DFT results

Formula; Space group; Case; Method; Remark; Result; experimental value
trigonal HfNbS₂Te₂; P3m1, no. 156; -; PBEsol+DMFT; -; "largest persistent d-electron local moment in the paramagnet 0.302 μ_B; maximum short-time (τ = 0) d-shell moment 1.755 μ_B; ratio of the quasiparticle effective mass to the band mass 1.173"; -
Co2B; P63/mmc; on the lattice of Pt2B; r2SCAN-L; -; net spin moment 0.8 μ_B/atom; unstrained Co2B (I4/mcm): saturation moment per atom 0.507 μB (printed per 3d atom)
triclinic C₁₀H₆Cl₆N₂O₂; P1̄, no. 2; -; HSE06+D3(BJ); doubtful; hole effective mass (harmonic mean over directions) 4.854 mₑ; -
MgHf4Co5; P4/mmm; -; MACE-MPA-0 (machine-learned potential); -; bulk modulus 124 GPa; -